Compound, Space group, Theory, Calculated band gap [eV]
Li2BaSe2, I4/mmm, GGA-PBEsol, 1.5